First-principles data

HSE run on ordered AgAl0.75Ga0.25Te2 (Cm) (remark: doubtful) finished: calculated energy band gap = 0.36 eV
GLLB-SC run on CdPb4Te2Se3 (Cm) finished: calculated energy band gap = 1.08 eV
r²SCAN run on MgZn6Te7 (R3m), +2.25% biaxial strain parallel to (11-20) finished: calculated energy band gap = 1.53 eV
HSEsol run on C18H12N2Te2 (C2) finished: calculated energy band gap = 3.02 eV
GGA-PBEsol run on Li3SbO4 (I4/mmm), at the lattice parameters of Li3UO4 finished: calculated energy band gap = 1.46 eV
DFT-LDA run on C2Br3N (Cmc2_1), pressurized to 3 GPa finished: calculated energy band gap = 2.03 eV
r²SCAN run on Zr6CN4O (C2), +3% biaxial strain parallel to (001) finished: calculated energy band gap = 0.00 eV
HSE06+D3 run on CTe2 (Pbcn) finished: calculated energy band gap = 1.59 eV
DFT-LDA run on YAuO2 (P63/mmc), -3% uniaxial strain along [11-20] finished: calculated energy band gap = 2.38 eV
HSE run on Ni4ZnO8 (R-3m) (remark: doubtful) finished: calculated energy band gap = 1.27 eV
GW (G₀W₀@PBE) run on B3P2As (Pmm2), at 8 GPa finished: calculated energy band gap = 1.68 eV
OFR2 run on Ti3MoSi4 (Pm) finished: calculated energy band gap = 0.00 eV
r²SCAN+D3(BJ) run on NbW3S7Se (P3m1), +1.5% biaxial strain parallel to (0001) finished: calculated energy band gap = 0.00 eV
AM05 run on ordered Mg0.75Hg0.25Se0.5Te0.5 (Amm2) finished: calculated energy band gap = 1.12 eV
HISS run on NbSnPtTe6 (R3), under biaxial strain of +2% in the (0001) plane, other dimensions fixed finished: calculated energy band gap = 0.00 eV
r²SCAN run on ZnAuSb (P6_3mc), under biaxial strain of +3% in the (0001) plane, other dimensions fixed finished: calculated energy band gap = 0.00 eV